First-principles data

## trigonal GaAlN₂ in P3m1, No. 156, (0001) plane strained biaxially by +2%
PBE results
perpendicular strain ε_⊥ along the (0001) normal: -0.969 %